When Cl_S in cobalt arsenic sulfide in No. 31 (on 1 of 8 sublattice sites) is calculated with DFT (r2SCAN), the substitution energy E_sub is 1.1 eV.
When neutral V_Co in TiCoSn in No. 194 (36-atom supercell) is calculated with HSE12, the N(E) within ~0.4 eV of EF is 0.484 states/eV per atom.
We ran DFT (r2SCAN) on Cu2SiSe3 in No. 9 and found that its ΔHf is -0.4 eV per atom.
We ran DFT (PBEsol) on TiPdAu2 in No. 59 and found that its mean atomic volume is 16 A^3/atom.
We ran DFT (r2SCAN) on the FePt3Ni3(11-20) surface in No. 160 (5.3 Å thick) and found that its average distance from each atom to its closest neighbor is 2.440 angstrom, its height difference between the highest and lowest nuclei in the film is 4.077 angstrom and its shortest interatomic distance d_min is 2.351 angstrom.
We ran hybrid DFT (HSE06) on the MgMnPd6(100) surface in No. 107 (9.7 Å thick) and found that its total magnetic moment per atom is 0.7 μ_B/atom.
We ran DFT (PBEsol) on Mo3As in Pm-3n and found that its ν (Hill average) is 0.329, its longitudinal sound speed in the polycrystalline material is 6.133 km s⁻¹, its transverse elastic wave velocity in the polycrystal is 3.098 km s⁻¹ and its Debye temperature ΘD from the average sound velocity is 421.2 K.
We ran DFT (PBEsol) on the Co4PtNi4(110) surface in No. 139 (5.3 Å thick) and found that its N(E) within ~0.2 eV of EF is 1.469 states/eV per atom, its electron spin polarization in an energy window around EF is -75.63 % and its maximum local spin moment is 1.963 μ_B.
We ran sX-LDA on the lithia(101) surface in No. 136 (10.0 Å thick) and found that its theoretical minimum direct band gap is 4.107 eV.
When a neutral Ca vacancy in Ca2AgIn5 in I4/mmm (32-atom cell, from the pure elements) is calculated with PET-OMAD-S (machine-learned potential), the E_f is 2.0 eV.
We ran DFT (r2SCAN) on Co_Mo in tetragonal strontium molybdate (on 1 of 8 sublattice sites) and found that its a-axis length is 5.394 angstrom, its length of lattice vector c is 12.01 angstrom, its average distance from the dopant site to its 4 nearest neighbors is 1.676 angstrom and its relative change in volume per atom is -0.446 %.
We ran vdW-DF3-opt2 on Ti2Nb2C3N in No. 166 and found that its N(E) within ~0.2 eV of EF is 0.344 states/eV per atom.